Simulation summary

crystal & space group & functional & mixing energy relative to Ge and Si in the Fd-3m structure [meV/atom] \\
\hline
ordered Si0.875Ge0.125 & P-43m & Tersoff (force field) & 3.062 \\